Computed values

With r2SCAN, we obtain for Rh3Al [I4/mmm] an EFG V$_{zz}$ (Al) of -0.25 ×10²¹ V/m², an aluminum electric field gradient (EFG) asymmetry parameter of 0.00, an unsigned quadrupole coupling constant (QCC) of Al of 0.892 MHz and a highest NQR transition frequency for Al of 0.268 MHz.
Calculations on Y3Si2S8Br [C2/c] with r2SCAN yield an EFG V$_{zz}$ (Si) of -1.05 ×10²¹ V/m², a silicon electric field gradient (EFG) asymmetry parameter of 0.15, an EFG V$_{zz}$ (Br) of -12.1 ×10²¹ V/m², a bromine electric field gradient (EFG) asymmetry parameter of 0.35, an unsigned quadrupole coupling constant (QCC) of Br of 90.7 MHz and a highest NQR transition frequency for Br of 46.2 MHz.
Calculations on Y2ZrCo [Pnma] with r2SCAN yield an EFG V$_{zz}$ (Co) of -8.79 ×10²¹ V/m², a cobalt electric field gradient (EFG) asymmetry parameter of 0.64, an unsigned quadrupole coupling constant (QCC) of Co of 89.2 MHz and a highest NQR transition frequency for Co of 18.3 MHz.
With r2SCAN, we obtain for rhombohedral Sr$_2$Ag$_2$Zn$_{15}$ [R$\bar{3}$m, No. 166] an EFG V$_{zz}$ (Sr) of 0.00 ×10²¹ V/m², an EFG V$_{zz}$ (Ag) of 5.91 ×10²¹ V/m² and a silver electric field gradient (EFG) asymmetry parameter of 0.00.